Computed values

At the r²SCAN level, the iron cobalt silicide Fe₇Co₄Si₅ (P-43m) shows a crystallographic density Dx of 7.49 g/cm³, a decomposition energy (negative if stable) of 31 meV per atom, a cohesive energy Ec of 4.99 eV/atom and a total density of states (TDOS) at EF of 0.31 per eV per atom.
According to r2SCAN+rVV10, the potassium silver mercury chloride K₂AgHgCl₆ (P2₁/c) has a crystallographic density Dx of 3.74 g/cm³, a decomposition energy (negative if stable) of 14 meV per atom and a cohesive energy Ec of 2.74 eV/atom.
According to r²SCAN, the lanthanum nickel phosphide LaNi₄P₃ (P4/mmm) has a crystallographic density Dx of 6.64 g/cm³, a cohesive energy Ec of 4.92 eV/atom and a total density of states (TDOS) at EF of 0.782 per eV per atom.
According to r²SCAN, LuB3O6 (R3) has a crystallographic density Dx of 6.36 g/cm³ and a cohesive energy Ec of 6.83 eV/atom.